DFT (r2SCAN) run on Ta5NbC6 (C2/m) finished: Ta–C nearest-neighbor distance = 2.22 Å, Nb–C nearest-neighbor distance = 2.25 Å
DFT (r2SCAN) run on ordered Ge0.75Si0.25O2 (P3_221, #154) finished: Si–O nearest-neighbor distance = 1.62 Å, Ge–O nearest-neighbor distance = 1.73 Å
DFT (r2SCAN) run on HoRu2SiC (Cmcm, #63) finished: Ru–C nearest-neighbor distance = 1.85 Å, Ru–Si nearest-neighbor distance = 2.45 Å, Ho–C nearest-neighbor distance = 2.64 Å
r²SCAN+rVV10 run on LiPu3Br8 (R-3m, #166) finished: Li–Br nearest-neighbor distance = 2.81 Å, Pu–Br nearest-neighbor distance = 2.95 Å
r²SCAN+rVV10 run on C14H10MnN6Ni (C2/m) finished: C–H nearest-neighbor distance = 1.08 Å, C–N nearest-neighbor distance = 1.16 Å, Ni–C nearest-neighbor distance = 1.83 Å, Mn–N nearest-neighbor distance = 2.18 Å
DFT (r2SCAN) run on Cu2MgSiSe2S2 (C2, #5) finished: Si–S nearest-neighbor distance = 2.16 Å, Cu–S nearest-neighbor distance = 2.28 Å, Si–Se nearest-neighbor distance = 2.29 Å, Mg–S nearest-neighbor distance = 2.47 Å
DFT (r2SCAN) run on L12 ScIr3 finished: Sc–Ir nearest-neighbor distance = 2.77 Å
DFT (r2SCAN) run on NiTe2 (Pa-3, #205) finished: Ni–Te nearest-neighbor distance = 2.68 Å
r²SCAN+rVV10 run on C9H6CoN6O2 (C2/m, #12) finished: C–H nearest-neighbor distance = 1.08 Å, closest N–N contact distance = 1.15 Å, C–O nearest-neighbor distance = 1.26 Å, C–N nearest-neighbor distance = 1.31 Å, closest C–C contact distance = 1.39 Å, Co–O nearest-neighbor distance = 2.04 Å
r²SCAN+rVV10 run on CsSbPo2 (P2_1/c, #14) finished: Sb–Po nearest-neighbor distance = 2.87 Å, Cs–Sb nearest-neighbor distance = 3.85 Å
r²SCAN+rVV10 run on AgPuCl4 (C2/m, #12) finished: Pu–Cl nearest-neighbor distance = 2.68 Å, Ag–Cl nearest-neighbor distance = 2.74 Å
r²SCAN+rVV10 run on C8H8BiCl3N4 (P-1, #2) finished: C–H nearest-neighbor distance = 1.08 Å, C–N nearest-neighbor distance = 1.33 Å, Bi–N nearest-neighbor distance = 2.52 Å, Bi–Cl nearest-neighbor distance = 2.60 Å, H–Cl nearest-neighbor distance = 2.75 Å